Computed values

| formula | symmetry | theory | remark | result | expt. |
|---|---|---|---|---|---|
| InBNSb | No. 160 | SevenNet-0 (machine-learned potential) | doubtful: it relaxed to a cell whose proportions differ from the given one's by over 8% | single-crystal elastic constant C44 13.49 GPa; Poisson's ratio (Voigt–Reuss–Hill average) 0.364; aggregate compressional wave velocity V_P 3.700 km/s; aggregate shear-wave velocity V_S 1.712 km/s; Debye temperature from elastic constants 219.5 K | - |
| Co4Al3Fe | P4/mmm | EAM (force field) | - | single-crystal elastic constant C44 84.67 GPa | - |
| Nb2CPb | No. 194 | PET-OMat-S (machine-learned potential) | - | single-crystal elastic constant C44 71.41 GPa; Poisson's ratio (Voigt–Reuss–Hill average) 0.270; aggregate compressional wave velocity V_P 4.738 km/s; aggregate shear-wave velocity V_S 2.661 km/s; Debye temperature from elastic constants 344.9 K | - |
| strontium silver gallium oxide Sr2AgGaO4 | No. 123 | MACE-MPA-0 (machine-learned potential) | - | single-crystal elastic constant C44 14.68 GPa; Poisson's ratio (Voigt–Reuss–Hill average) 0.333; aggregate compressional wave velocity V_P 4.941 km/s; aggregate shear-wave velocity V_S 2.474 km/s; Debye temperature from elastic constants 328.3 K | - |
| manganese mercury telluride Mn2HgTe3 | No. 119 | PET-OMat-S (machine-learned potential) | not the ground state | single-crystal elastic constant C44 17.36 GPa; Poisson's ratio (Voigt–Reuss–Hill average) 0.332; aggregate compressional wave velocity V_P 2.915 km/s; aggregate shear-wave velocity V_S 1.463 km/s; Debye temperature from elastic constants 151.5 K | - |
| CoNi2Pd intermetallic | No. 156 | EAM (force field) | - | single-crystal elastic constant C44 45.22 GPa; Poisson's ratio (Voigt–Reuss–Hill average) 0.337; aggregate compressional wave velocity V_P 4.841 km/s; aggregate shear-wave velocity V_S 2.399 km/s; Debye temperature from elastic constants 348.6 K | - |
| Rh | Fm-3m | PBEsol | - | single-crystal elastic constant C44 214.6 GPa | C44 = 184 GPa (single crystal) |
| HfNiSi | F-43m | PBEsol | - | single-crystal elastic constant C44 94.76 GPa; Poisson's ratio (Voigt–Reuss–Hill average) 0.262; aggregate compressional wave velocity V_P 5.598 km/s; aggregate shear-wave velocity V_S 3.179 km/s; Debye temperature from elastic constants 421.1 K | - |
| cadmium beryllium selenide CdBe4Se5 | No. 119 | SevenNet-0+D3(BJ) (machine-learned potential) | - | single-crystal elastic constant C44 25.10 GPa; Poisson's ratio (Voigt–Reuss–Hill average) 0.330; aggregate compressional wave velocity V_P 4.595 km/s; aggregate shear-wave velocity V_S 2.313 km/s; Debye temperature from elastic constants 290.4 K | - |
| tin silicide Sn7Si | No. 156 | r2SCAN | - | single-crystal elastic constant C44 23.41 GPa; Poisson's ratio (Voigt–Reuss–Hill average) 0.254; theoretical Vickers hardness (H_v, empirical model) 4.086 GPa; aggregate compressional wave velocity V_P 3.910 km/s; aggregate shear-wave velocity V_S 2.246 km/s; Debye temperature from elastic constants 231.0 K | - |
| CsBa2AsCl2 | P-6m2 | MACE-MPA-0 (machine-learned potential) | - | single-crystal elastic constant C44 10.56 GPa | - |
| RhCoPtAl3 intermetallic | No. 99 | PET-OMat-S (machine-learned potential) | - | single-crystal elastic constant C44 100.5 GPa | - |
| beryllium cadmium zinc sulfide BeCdZnS3 | No. 156 | MACE-MPA-0 (machine-learned potential) | - | single-crystal elastic constant C44 21.76 GPa; Poisson's ratio (Voigt–Reuss–Hill average) 0.319; aggregate compressional wave velocity V_P 4.998 km/s; aggregate shear-wave velocity V_S 2.575 km/s; Debye temperature from elastic constants 315.8 K | - |
| nickel bismuth antimonide Ni2BiSb | No. 187 | SevenNet-0 (machine-learned potential) | - | single-crystal elastic constant C44 27.42 GPa; Poisson's ratio (Voigt–Reuss–Hill average) 0.378; aggregate compressional wave velocity V_P 3.745 km/s; aggregate shear-wave velocity V_S 1.657 km/s; Debye temperature from elastic constants 210.3 K | - |
| Ni4AgCuSn2 intermetallic | No. 166 | PET-OMat-S (machine-learned potential) | - | single-crystal elastic constant C44 25.01 GPa | - |
| Fe7PtPd6 intermetallic | No. 123 | EAM (force field) | - | single-crystal elastic constant C44 86.02 GPa; Poisson's ratio (Voigt–Reuss–Hill average) 0.359; aggregate compressional wave velocity V_P 4.815 km/s; aggregate shear-wave velocity V_S 2.260 km/s; Debye temperature from elastic constants 319.8 K | - |
| Pb5SSe4 | I4/mmm | GFN1-xTB (tight binding) | - | single-crystal elastic constant C44 16.43 GPa; Poisson's ratio (Voigt–Reuss–Hill average) 0.295; aggregate compressional wave velocity V_P 4.236 km/s; aggregate shear-wave velocity V_S 2.285 km/s; Debye temperature from elastic constants 258.4 K | - |
| AlBP2 | R3m | SevenNet-l3i5 (machine-learned potential) | - | single-crystal elastic constant C44 53.42 GPa; Poisson's ratio (Voigt–Reuss–Hill average) 0.288; theoretical Vickers hardness (H_v, empirical model) 7.512 GPa; aggregate compressional wave velocity V_P 7.928 km/s; aggregate shear-wave velocity V_S 4.323 km/s; Debye temperature from elastic constants 575.1 K | - |
| beta-Sn3N4 | P63/m | PBEsol | - | single-crystal elastic constant C44 33.38 GPa; Poisson's ratio (Voigt–Reuss–Hill average) 0.371; theoretical Vickers hardness (H_v, empirical model) 4.851 GPa; aggregate compressional wave velocity V_P 5.150 km/s; aggregate shear-wave velocity V_S 2.334 km/s; Debye temperature from elastic constants 307.2 K | Sn3N4 (γ, spinel, Fd-3m): Vickers hardness = 11 GPa |
| Sr2SnNbO6 | P4/mmm | SevenNet-l3i5 (machine-learned potential) | - | single-crystal elastic constant C44 55.63 GPa; Poisson's ratio (Voigt–Reuss–Hill average) 0.289; aggregate compressional wave velocity V_P 6.516 km/s; aggregate shear-wave velocity V_S 3.551 km/s; Debye temperature from elastic constants 490.3 K | - |
| bcc Mo | - | MS2 | - | single-crystal elastic constant C44 115.3 GPa; Poisson's ratio (Voigt–Reuss–Hill average) 0.293; aggregate compressional wave velocity V_P 6.677 km/s; aggregate shear-wave velocity V_S 3.612 km/s; Debye temperature from elastic constants 480.7 K | C44 = 110 GPa (bcc, single crystal, 298 K), Poisson's ratio = 0.32 (bcc, 298 K), longitudinal speed of sound = 6250 m/s (bcc), transverse speed of sound = 3350 m/s, or 3.35 km/s (bcc), Debye temperature = 380 K (approximate value) |
| scandium yttrium nitride Sc3Y2N5 | No. 139 | PET-MAD-S 1.6 (machine-learned potential) | - | single-crystal elastic constant C44 140.7 GPa; Poisson's ratio (Voigt–Reuss–Hill average) 0.169; aggregate compressional wave velocity V_P 8.378 km/s; aggregate shear-wave velocity V_S 5.287 km/s; Debye temperature from elastic constants 740.7 K | - |
| lead aluminum tantalum oxide Pb2AlTaO6 | No. 225 | r²SCAN+rVV10 | - | single-crystal elastic constant C44 120.5 GPa; Poisson's ratio (Voigt–Reuss–Hill average) 0.275; aggregate compressional wave velocity V_P 5.805 km/s; aggregate shear-wave velocity V_S 3.233 km/s; Debye temperature from elastic constants 468.6 K | - |
| LuSi2NbO8 | No. 119 | MACE-MPA-0+D3(BJ) (machine-learned potential) | - | single-crystal elastic constant C44 87.98 GPa; Poisson's ratio (Voigt–Reuss–Hill average) 0.306; aggregate compressional wave velocity V_P 7.686 km/s; aggregate shear-wave velocity V_S 4.064 km/s; Debye temperature from elastic constants 608.2 K | - |
| indium gallium antimonide InGaSb2 | No. 156 | MACE-MPA-0 (machine-learned potential) | - | single-crystal elastic constant C44 19.57 GPa | - |
| Al2NP | No. 156 | PET-OMAD-S (machine-learned potential) | - | single-crystal elastic constant C44 39.15 GPa; Poisson's ratio (Voigt–Reuss–Hill average) 0.326; theoretical Vickers hardness (H_v, empirical model) 6.811 GPa; aggregate compressional wave velocity V_P 7.961 km/s; aggregate shear-wave velocity V_S 4.050 km/s; Debye temperature from elastic constants 548.7 K | - |
| Fe2Co3Ag3 intermetallic | No. 99 | PET-OMat-S (machine-learned potential) | - | single-crystal elastic constant C44 63.87 GPa; Poisson's ratio (Voigt–Reuss–Hill average) 0.343; aggregate compressional wave velocity V_P 4.422 km/s; aggregate shear-wave velocity V_S 2.163 km/s; Debye temperature from elastic constants 300.7 K | - |
| AuAg2Cd | P3m1 | PET-OMat-S (machine-learned potential) | - | single-crystal elastic constant C44 25.85 GPa; Poisson's ratio (Voigt–Reuss–Hill average) 0.385; aggregate compressional wave velocity V_P 3.141 km/s; aggregate shear-wave velocity V_S 1.357 km/s; Debye temperature from elastic constants 172.0 K | - |
| indium gallium telluride InGa3Te4 | No. 156 | SevenNet-l3i5+D3(BJ) (machine-learned potential) | - | single-crystal elastic constant C44 7.62 GPa; Poisson's ratio (Voigt–Reuss–Hill average) 0.322 | - |
| Al5PAs2Sb2 | No. 160 | PET-MAD-S 1.6 (machine-learned potential) | - | single-crystal elastic constant C44 31.67 GPa; Poisson's ratio (Voigt–Reuss–Hill average) 0.264; theoretical Vickers hardness (H_v, empirical model) 5.199 GPa; aggregate compressional wave velocity V_P 5.368 km/s; aggregate shear-wave velocity V_S 3.041 km/s; Debye temperature from elastic constants 344.6 K | - |
| strontium calcium zirconium oxide SrCaZr2O6 | No. 123 | rigid-ion Morse (force field) | - | single-crystal elastic constant C44 65.51 GPa; Poisson's ratio (Voigt–Reuss–Hill average) 0.272; aggregate compressional wave velocity V_P 8.148 km/s; aggregate shear-wave velocity V_S 4.558 km/s; Debye temperature from elastic constants 623.8 K | - |
| HgBe3S3Se | No. 156 | MACE-MPA-0 (machine-learned potential) | - | single-crystal elastic constant C44 32.03 GPa; Poisson's ratio (Voigt–Reuss–Hill average) 0.289; aggregate compressional wave velocity V_P 5.137 km/s; aggregate shear-wave velocity V_S 2.799 km/s; Debye temperature from elastic constants 354.6 K | - |